[DFT-HSE06] lanthanum vanadate (No. 14), (1 0 2) facet, outermost layer 2 O (out of LaVO₄), subsurface LaVO₂ (out of LaVO₄) and LaVO₄, from the bulk band edges: ionization potential = 8.45 eV
[DFT-r2SCAN] AgAsSeO₆ (No. 149), (101̄0) facet, outermost layer AgO₂, subsurface As, from the bulk band edges: ionization potential = 7.51 eV
[DFT-r2SCAN] NaGe₃P₃ (No. 26), (0 1 0) facet, outermost layer NaP, subsurface Ge, from the bulk band edges: ionization potential = 4.65 eV
[DFT-r2SCAN] Rb₇Au₅O₂ (No. 71), (0 0 1) facet, outermost layer Au, subsurface 2 Rb, from the bulk band edges: ionization potential = 3.25 eV
[DFT-r2SCAN] BaGe7P12 (R-3), (11-20) surface, ending in P over P and BaGe, from the bulk band edges: ionization potential = 4.91 eV
[DFT-HSE06] HgBeS₂ (No. 33), (1 1 0) facet, outermost layer S, subsurface Be, from the bulk band edges: ionization potential = 6.56 eV
[DFT-HSE06] CsNdTe₂ (No. 166), (0001) facet, outermost layer a half-occupied layer of Cs, subsurface Te, from the bulk band edges (remark: 4f levels left out): ionization potential = 2.07 eV
[DFT-r2SCAN] inverse spinel copper(II) gallate (No. 74), (1 0 0) facet, outermost layer a half-occupied layer of CuO₂, subsurface Ga₂O₂, from the bulk band edges: ionization potential = 6.18 eV
[r2SCAN+U+rVV10] CsNiI₃ (No. 194), (101̄1) facet, outermost layer I (out of CsI), subsurface Ni, CsI and 2 I, from the bulk band edges: ionization potential = 5.80 eV
[r2SCAN+rVV10] C12H8Cl2FeN4 (P21/c), (010) surface, ending in N over H, CH, N and C, from the bulk band edges: ionization potential = 5.08 eV
[DFT-HSE06] BaSb₂Xe₅F₂₂ (No. 69), (0 1 0) facet, outermost layer 2 F, subsurface 2 F, from the bulk band edges: ionization potential = 9.42 eV
[r2SCAN+U] Ca₂GaMoO₆ (No. 14), (0 0 1) facet, outermost layer Ca₂O₂, subsurface 2 O, from the bulk band edges: ionization potential = 3.16 eV
[DFT-HSE06] SmTiO₃ (No. 62), (0 1 0) facet, outermost layer a half-occupied layer of SmO, subsurface O, from the bulk band edges (remark: 4f levels left out): ionization potential = 2.95 eV
[DFT-HSE06] CsAuF6 (R-3), (11-20) surface, ending in F over F and F, from the bulk band edges: ionization potential = 10.52 eV
[r2SCAN+rVV10] Ga₂SnTe (No. 122), (1 0 1) facet, outermost layer a half-occupied layer of Ga, subsurface Te, from the bulk band edges: ionization potential = 4.58 eV
[r2SCAN+rVV10] VTe₄ (No. 124), (1 1 0) facet, outermost layer Te, subsurface Te and V, from the bulk band edges: ionization potential = 4.54 eV